HSE06+BSE run on Al4ZrSiO10 (Amm2) finished: binding energy E_bind of the lowest momentum-direct exciton = 0.960 eV, energy of the lowest optically active exciton = 5.440 eV, refractive index at 589 nm including excitonic effects = 1.875
HSE06+BSE run on scandium oxysulfide (Immm) finished: binding energy E_bind of the lowest momentum-direct exciton = 0.519 eV, energy of the lowest optically active exciton = 3.706 eV, refractive index at 589 nm including excitonic effects = 2.463
HSE06+BSE run on La2SrSnO6 (R-3) (remark: doubtful) finished: binding energy E_bind of the lowest momentum-direct exciton = 0.837 eV, energy of the lowest optically active exciton = 5.089 eV, refractive index at 589 nm including excitonic effects = 2.046
HSE06+BSE run on barium fluorosilicate (R-3m), uniaxial strain ε = +1% along [0001] finished: binding energy E_bind of the lowest momentum-direct exciton = 1.633 eV, refractive index at 589 nm including excitonic effects = 1.515